Calculated properties

| crystal | space group | system | functional | remark | total magnetic moment per atom [μB per atom] |
|---|---|---|---|---|---|
| CrGa | Fd-3m | - | DFT (LDA) | - | 0.00 |
| tetragonal MnScAsO | P4/nmm | parallel spins | DFT-PBEsol | doubtful | 0.36 |